Calculated properties

formula  symmetry  system  functional  result
FeCo₂  I4/mmm  (1 0 3)-oriented surface  r2SCAN meta-GGA  vacuum work function 4.84 eV
Mg₃Te₂Se  Cmc2₁  -  HSE06 hybrid DFT  theoretical min. direct gap 3.37 eV; theoretical band gap with SOC 3.14 eV
Hf₅Ga₂C₃  R-3m  -  r2SCAN meta-GGA  phonon-limited resistivity at 300 K along the most conductive direction (r2SCAN) 15.29 μΩ cm
SrIn₂P₂  P6₃/mmc  -  Boltzmann equation in r2SCAN  Tr(κ_L)/3 at 300 K from DFT (r2SCAN) and the Boltzmann transport equation 7.07 W m-1 K-1; lowest directional κ_L at 300 K (r2SCAN, phonon BTE) 5.32 W m-1 K-1; κ_L,max/κ_L,min at 300 K (r2SCAN, BTE) 1.50; mean fractional phonon linewidth at T = 300 K from r²SCAN Boltzmann transport calculations 1.30 %; wave-like tunneling fraction of the lattice thermal conductivity at 300 K from the Boltzmann transport equation with r2SCAN 1.00 %